DFT results

GeInZr4 (P4/mcc), neutral In_Zr center, 24-atom cell, chemical potentials of the pure elements by DFT-HSE06 (remark: doubtful: it includes the strain energy of another functional's geometry) → defect formation energy 0.88 eV